First-principles data

Formula, Case, Theory, Remark, d_min(Co–Co) [Å], Maximum bond distance r_max(Co–Co) [Å], Co–Cl bond length to the adsorbate [Å], Co–W bond length to the adsorbate [Å]
bare Co(0001), "surface Co atom (bonded to 9 Co, and to Cl and W of the adsorbate; 0.1 Å above the adsorbate-free surface's top heavy atom; one of 2 alike) beside reacted WOCl4 (split into Cl3OW (on Co) and Cl (on Co)), coverage 1.19 per nm²", r2SCAN+rVV10, other products may be lower, 2.41, 2.53, 2.38, 3.16